1. wurtzite AlN in P63mc, N on Al's site, charge +3, spin 1/2, about Cs symmetry, nucleus: Al with 4 N at 1.88 to 1.91 Å, 3.37 Å from the atom with the most spin: r2SCAN on HSE06 geometries (remark: the isotropic part lacks core polarization) ²⁷Al isotropic hyperfine coupling constant 0.58 MHz, b(²⁷Al) = (A_∥ − A_iso)/2 0.62 MHz
2. α-alumina in R3̄c, Al vacancy adjacent to a Mg dopant on an Al site, charge -1, spin 1/2, about C1 symmetry, nucleus: Al with 6 O at 1.85 to 1.96 Å, 3.98 Å from the atom with the most spin: PBEsol on HSE06 geometries (remark: the ground state is unsure; the isotropic part lacks core polarization) ²⁷Al isotropic hyperfine coupling constant 5.62 MHz, b(²⁷Al) = (A_∥ − A_iso)/2 2.02 MHz